YSc2 (C2/m), (20-1) surface, ending in Y over 2 Sc by DFT-r2SCAN -> direction-averaged surface stress (tensile positive) 0.5 N/m
Ag2SnTe3 (Imm2), (010) slab, top layer AgTe, then SnTe by r²SCAN+rVV10 -> direction-averaged surface stress (tensile positive) 0.0 N/m
kyawthuite (BiSbO4) (C2/c), (100) slab, top layer a half layer of Bi, then O by DFT-r2SCAN -> direction-averaged surface stress (tensile positive) -0.7 N/m
B1 ScSe, (110) slab, top layer a half layer of ScSe, then ScSe by DFT-r2SCAN -> direction-averaged surface stress (tensile positive) 1.1 N/m
V10Si6C (P-31m), (0001) surface, ending in half a plane of V over V3Si3 by DFT-r2SCAN -> direction-averaged surface stress (tensile positive) 2.3 N/m
SmTe2 (P4/nmm), (111) slab, top layer Sm, then Te by r²SCAN+rVV10 -> direction-averaged surface stress (tensile positive) 1.5 N/m
ordered CdTe0.5S0.5 (I-42d), (001) slab, top layer a half layer of Cd, then TeS by r²SCAN+rVV10 -> direction-averaged surface stress (tensile positive) 0.1 N/m
Y2Pd5Si2 (P4/mmm), (001) slab, top layer a half layer of Y, then Si by DFT-r2SCAN -> direction-averaged surface stress (tensile positive) 1.3 N/m
MgAg3Zn4 (Immm), (114) slab, top layer MgAg3Zn4, then MgAg3Zn4 by DFT-r2SCAN -> direction-averaged surface stress (tensile positive) 2.6 N/m
TiW3 (Fm-3m), (110) surface, ending in TiW3 over TiW3 by DFT-r2SCAN -> direction-averaged surface stress (tensile positive) 4.2 N/m
C17H9Cl2NO3Pb (P-1), (100) slab, top layer Cl, then H by r²SCAN+rVV10 -> direction-averaged surface stress (tensile positive) -0.1 N/m
In4Te3 (Pnnm), (010) slab, top layer Te, then In, In and Te by r²SCAN+rVV10 -> direction-averaged surface stress (tensile positive) 0.4 N/m
Ba3Al2S6 (C2/c), (010) slab, top layer Ba, then 2 S by r²SCAN+rVV10 -> direction-averaged surface stress (tensile positive) 0.4 N/m
PuSb2 (Cmce), (001) surface, ending in Sb over Pu by r²SCAN+rVV10 -> direction-averaged surface stress (tensile positive) 1.2 N/m
Ti (Fmmm), (010) slab, top layer Ti, then Ti by DFT-r2SCAN -> direction-averaged surface stress (tensile positive) 1.3 N/m
Cs2Na3TlO4 (P21/c), (100) slab, top layer Na, then Na and 2 Cs by DFT-r2SCAN -> direction-averaged surface stress (tensile positive) 0.5 N/m